DFT results

formula  space group  functional  remark  elastic-constant Debye temperature TD [K]
orthorhombic LaFe₂PN  Cmcm  PBEsol  -  514.8
monoclinic ZnCdW₂Se₈  P2  PET-OMat-S (machine-learned potential)  -  192.6
monoclinic VIr₈Ni₂  C2/m  PBEsol  -  432.6
monoclinic Pd₃Se₄  C2/m  PBEsol  -  228.5
rhombohedral Ba₃SiGe₂O₉  R3̄m  SevenNet-0 (machine-learned potential)  -  443.6
monoclinic Sc₃In₂Te₆  C2/m  PBEsol  -  201.0
orthorhombic ordered GaP₀.₆As₀.₄  Imm2  MACE-MPA-0 (machine-learned potential)  -  359.7
tetragonal ordered Mg₀.₅Cd₀.₅S  P4̄m2  PBEsol0  -  273.0
trigonal CrWCN  P3m1  PBEsol  -  726.0
rhombohedral AgSnCl₃  R3̄  PBEsol  -  109.0
V3C2  P4/mbm  HSE06  -  861.9
monoclinic Ba₂Bi₂O₂Te₃  C2/m  PBEsol  -  182.5
orthorhombic GaAl₃P₂As₂  Amm2  PBEsol+D3  -  417.0
orthorhombic scandium arsenate  Cmcm  GAM  -  499.0
orthorhombic ordered Zr₀.₇₅Ti₀.₂₅Ni₂  Immm  PET-OMat-S (machine-learned potential)  -  311.7
monoclinic Pb₄SnSe₂Te₃  C2/m  PBEsol  doubtful: it relaxed to a cell whose proportions differ from the given one's by over 8%  199.1